| crystal | symmetry | case | functional | remark | result |
|---|---|---|---|---|---|
| Ca2PtAl3 | P6_3/mmc, #194 | neutral v_Pt, 36-atom cell | DFT (r2SCAN) | - | average outward relaxation of the first-neighbor shell around the defect 0.071 Å; maximum atomic displacement in the host lattice 0.092 Å |
| NiHfP2 | P4/nmm | - | DFT (r2SCAN) | - | lattice constant a 3.580 Å; unit-cell edge length c 8.827 Å |
| bismuth oxyselenide (Bi2O2Se) | I4/mmm, #139 | Ru_Bi, 3.85% Ru | GAM | - | net spin magnetization integrated over the cell 5 Bohr magnetons; maximum atom-resolved spin moment 3.412 Bohr magnetons |
| RbNbS3 | Cmc21 | (010) surface, 12.1 Å film | AM05 | doubtful | E_vac − EF 4.4 eV |
| tetragonal ADA (H6AsNO4) | - | C_N, 1 in 4 | DFT (r2SCAN) | doubtful: the cell's symmetry or starting geometry may have kept it from a lower structure | maximum atom-resolved spin moment 0.212 Bohr magnetons |
| TaSn2SSe5 | P3m1, #156 | neutral v_Se (site 4 of 5), 36-atom cell, from the pure elements | optB88-vdW | - | formation enthalpy 1.0 eV |
| YNb3Fe8 | P3m1, #156 | neutral Nb_Fe (next to 6 Fe, 4 Nb and 2 Y), 36-atom cell, from the pure elements | DFT (PBEsol) | - | formation enthalpy 0.9 eV |
| Pd5AuCu2 | I4/mmm | - | PET-OMAD-S (machine-learned potential) | - | compression modulus 178 GPa |